r²SCAN+SOC run on trigonal Ba₂Au₆Ge₃ [P31m], neutral Au interstitial, 33-atom supercell finished: density of states within about 0.4 eV of the Fermi level = 0.355 states/eV per atom
r²SCAN+SOC run on tetragonal Mg₈In [I4/mmm], neutral B interstitial, 27-atom supercell finished: density of states within about 0.4 eV of the Fermi level = 0.337 states/eV per atom
DFT (PBEsol) run on monoclinic Cr₂Co₂C [C2/m] finished: density of states within about 0.4 eV of the Fermi level = 1.209 states/eV per atom, spin polarisation near the Fermi level = -15.54 %, largest spin moment on one atom = 1.341 μB
DFT-LDA run on Ca3La5Se8 [R-3m], neutral La vacancy (site 3 of 3), 32-atom cell finished: density of states within about 0.4 eV of the Fermi level = 0.442 states/eV per atom
r2SCAN meta-GGA run on monoclinic In₄HgSeTe₂ [P2/m], Sb-on-Hg substitution, site fraction 1/4 finished: density of states within about 0.4 eV of the Fermi level = 0.344 states/eV per atom
rMS-RPBEl run on corundum-type V2O3 [R-3c], C substituting for O, 1 in 24 finished: density of states within about 0.4 eV of the Fermi level = 0.424 states/eV per atom, spin polarisation near the Fermi level = 96.29 %, net spin moment of the cell = 30 μB, largest spin moment on one atom = 1.925 μB
r2SCAN meta-GGA run on tetragonal Hf₄NiAl [P4/mcc] finished: density of states within about 0.4 eV of the Fermi level = 1.118 states/eV per atom
HSE06 hybrid DFT run on monoclinic PdPt₁₁Te₆ [Cm], middle pair finished: density of states within about 0.4 eV of the Fermi level = 0.374 states/eV per atom
BEEF-vdW run on triclinic Nb₄Ru₅Ir [P-1], neutral antisite Ir on the Nb sublattice (12-fold site), 30-atom supercell finished: density of states within about 0.4 eV of the Fermi level = 0.725 states/eV per atom
DFT (PBEsol) run on rhombohedral PuB₂C [R-3m], neutral Pu vacancy (15-fold site), 24-atom supercell finished: density of states within about 0.4 eV of the Fermi level = 1.182 states/eV per atom, spin polarisation near the Fermi level = 76.87 %, net spin moment of the cell = 21.81 μB, largest spin moment on one atom = 4.076 μB
r2SCAN meta-GGA run on cubic V₇Ge [Pm-3], In-on-Ge substitution, site fraction 1/4 finished: density of states within about 0.4 eV of the Fermi level = 1.027 states/eV per atom
HSE06 hybrid DFT run on rhombohedral MgLaSc₂Pd₄ [R-3m], Hf-on-Sc substitution, site fraction 1/8 finished: density of states within about 0.4 eV of the Fermi level = 0.541 states/eV per atom
r2SCAN meta-GGA run on Hf5Ti3Ru2 [P1] finished: density of states within about 0.4 eV of the Fermi level = 1.029 states/eV per atom, energy of mixing from Ti4Ru and Hf4Ru in the I4/m structure = 27.82 meV/atom
r2SCAN meta-GGA run on monoclinic Pt₅Ni₇ [C2/m] finished: density of states within about 0.4 eV of the Fermi level = 0.964 states/eV per atom, spin polarisation near the Fermi level = -60.57 %, largest spin moment on one atom = 0.999 μB
r²SCAN+SOC run on rhombohedral Sc₄HfN₄ [R-3m], neutral Hf vacancy, 36-atom supercell finished: density of states within about 0.4 eV of the Fermi level = 0.297 states/eV per atom
HSE06 hybrid DFT run on monoclinic TaIr₈Al₂₇ [Cm], close dopant pair finished: density of states within about 0.4 eV of the Fermi level = 0.121 states/eV per atom
DFT-LDA run on Ta5Nb2C7 [R-3m], V substituting for Ta (site 2 of 3), 6.67% V finished: density of states within about 0.4 eV of the Fermi level = 0.352 states/eV per atom
vdW-DF3-opt2 run on cubic ZrNbMoIr [F-43m], Sn-on-Nb substitution, x_Sn = 12.5% finished: density of states within about 0.4 eV of the Fermi level = 0.402 states/eV per atom
r2SCAN meta-GGA run on tetragonal YRhNiB₂C [I-4m2], neutral C interstitial, 30-atom supercell finished: density of states within about 0.4 eV of the Fermi level = 0.271 states/eV per atom
r2SCAN meta-GGA run on monoclinic Ta₂W₂Se₇Te [Pm] finished: density of states within about 0.4 eV of the Fermi level = 0.420 states/eV per atom
DFT (PBEsol) run on Sr2Pd2In3 [C2/m], Sn substituting for In (4-fold site), 1 in 12 finished: density of states within about 0.4 eV of the Fermi level = 0.495 states/eV per atom
DFT (PBEsol) run on Ti2NbVSi4 [Pmmm], Pb substituting for Ti (next to 4 Nb and 8 Si), 12.5% Pb finished: density of states within about 0.4 eV of the Fermi level = 0.565 states/eV per atom
DFT (PBEsol) run on B2 CoAl [Pm-3m], Sb-on-Co substitution, site fraction 1/16 finished: density of states within about 0.4 eV of the Fermi level = 0.546 states/eV per atom, spin polarisation near the Fermi level = 9.61 %, net spin moment of the cell = 2.822 μB, largest spin moment on one atom = 0.249 μB
r²SCAN+SOC run on tetragonal Pd₄Cu₃Ga [I4/mmm], neutral C interstitial, 32-atom supercell finished: density of states within about 0.4 eV of the Fermi level = 0.346 states/eV per atom
HISS run on rhombohedral La₈Bi₃Te₄Se [R-3m], I-on-Te substitution (site 2 of 2), site fraction 1/8 finished: density of states within about 0.4 eV of the Fermi level = 0.426 states/eV per atom
DFT (PBEsol) run on rhombohedral Ba₂PdAu₆Si [R-3m], neutral antisite Pd on the Au sublattice, 30-atom supercell finished: density of states within about 0.4 eV of the Fermi level = 0.381 states/eV per atom
r²SCAN+rVV10 run on monoclinic CoNi₇Ge₄ [Pm], Ag-on-Ni substitution (site 2 of 7), site fraction 1/14 finished: density of states within about 0.4 eV of the Fermi level = 0.489 states/eV per atom
DFT (PBEsol) run on monoclinic Y₄AuGaO [P2₁/m] finished: density of states within about 0.4 eV of the Fermi level = 0.445 states/eV per atom
r2SCAN meta-GGA run on trigonal Y₃NiGa₃Sn₂ [P31m], neutral antisite Ga on the Sn sublattice, 27-atom supercell finished: density of states within about 0.4 eV of the Fermi level = 0.432 states/eV per atom
WC run on monoclinic Ti₄RuNi₃Si₄ [Pm], neutral antisite Si on the Ti sublattice (site 2 of 4), 24-atom supercell finished: density of states within about 0.4 eV of the Fermi level = 0.636 states/eV per atom
r2SCAN meta-GGA run on WRh2Co [Ama2] finished: density of states within about 0.4 eV of the Fermi level = 0.568 states/eV per atom, spin polarisation near the Fermi level = -6.66 %, largest spin moment on one atom = 1.400 μB
SG4 run on orthorhombic HfFeB₄ [Cmmm], N-on-B substitution (site 2 of 3), site fraction 1/16 finished: density of states within about 0.4 eV of the Fermi level = 0.371 states/eV per atom